We ran r2SCAN+rVV10 on tetragonal Fe1 S6 Sc2 Ta1 in I4$_{1}$/amd and found that its maximum local magnetic moment is 3.16 Bohr magnetons, its μ$_{0M}$ is 0.00 T, its magnitude of the spin polarisation P at the Fermi energy is 0.00 % and its energy of the lowest non-ferromagnetic order relative to the ferromagnetic state is -22 meV per magnetic atom. When trigonal Co2 Cu1 In1 Mn1 Si1 in P3m1 is calculated with DFT (r2SCAN) (remark: the magnetic order is undecided), the maximum local magnetic moment is 3.40 Bohr magnetons, the μ$_{0M}$ is 0.73 T, the magnitude of the spin polarisation P at the Fermi energy is 52 % and the energy of the lowest non-ferromagnetic order relative to the ferromagnetic state is 0.0 meV per magnetic atom. We ran DFT (r2SCAN) on monoclinic Pd5 V1 in C2/m and found that its maximum local magnetic moment is 1.84 Bohr magnetons, its μ$_{0M}$ is 0.23 T, its magnitude of the spin polarisation P at the Fermi energy is 59 % and its energy of the lowest non-ferromagnetic order relative to the ferromagnetic state is 33 meV per magnetic atom. When CoMnO3 in R-3 is calculated with r2SCAN+U, the maximum local magnetic moment is 2.58 Bohr magnetons, the μ$_{0M}$ is 0.00 T and the energy of the lowest non-ferromagnetic order relative to the ferromagnetic state is -52 meV per magnetic atom. In the lab, CoMnO3 (R-3) shows a saturation magnetisation of 0.161 T (ilmenite, 298 K). We ran r2SCAN+U on orthorhombic Fe11 O16 in C222$_{1}$ and found that its maximum local magnetic moment is 3.94 Bohr magnetons, its μ$_{0M}$ is 0.55 T and its energy of the lowest non-ferromagnetic order relative to the ferromagnetic state is -252 meV per magnetic atom. When trigonal Fe3 Na1 O9 Zr2 in P-3c1 is calculated with DFT (r2SCAN), the maximum local magnetic moment is 3.72 Bohr magnetons, the μ$_{0M}$ is 0.00 T and the energy of the lowest non-ferromagnetic order relative to the ferromagnetic state is -243 meV per magnetic atom. When W2MnCoB2 in Pmn21 is calculated with DFT (r2SCAN), the maximum local magnetic moment is 2.04 Bohr magnetons, the μ$_{0M}$ is 0.00 T, the magnitude of the spin polarisation P at the Fermi energy is 0.00 % and the energy of the lowest non-ferromagnetic order relative to the ferromagnetic state is -13 meV per magnetic atom. We ran DFT (r2SCAN) on orthorhombic Co1 Ni2 Sn2 in Pnma and found that its maximum local magnetic moment is 1.22 Bohr magnetons, its μ$_{0M}$ is 0.00 T, its magnitude of the spin polarisation P at the Fermi energy is 0.00 % and its energy of the lowest non-ferromagnetic order relative to the ferromagnetic state is -14 meV per magnetic atom. We ran DFT (r2SCAN) on tetragonal Cu1 Fe2 Zr1 in I4/mmm (remark: the magnetic order is undecided) and found that its maximum local magnetic moment is 2.76 Bohr magnetons, its μ$_{0M}$ is 0.00 T, its magnitude of the spin polarisation P at the Fermi energy is 0.00 % and its energy of the lowest non-ferromagnetic order relative to the ferromagnetic state is -2 meV per magnetic atom. We ran r2SCAN+U on Ni2ScNbO6 in R32 and found that its maximum local magnetic moment is 1.69 Bohr magnetons, its μ$_{0M}$ is 0.00 T and its energy of the lowest non-ferromagnetic order relative to the ferromagnetic state is -6 meV per magnetic atom. We ran DFT (r2SCAN) on monoclinic O1 Si2 Ti5 in C2/m (remark: the magnetic order is undecided) and found that its maximum local magnetic moment is 0.52 Bohr magnetons, its μ$_{0M}$ is 0.09 T, its magnitude of the spin polarisation P at the Fermi energy is 1 % and its energy of the lowest non-ferromagnetic order relative to the ferromagnetic state is 0.0 meV per magnetic atom. We ran DFT (r2SCAN) on monoclinic Gd1 O6 Sc3 in Pc (remark: the magnetic order is undecided) and found that its maximum local magnetic moment is 6.85 Bohr magnetons and its energy of the lowest non-ferromagnetic order relative to the ferromagnetic state is -2 meV per magnetic atom.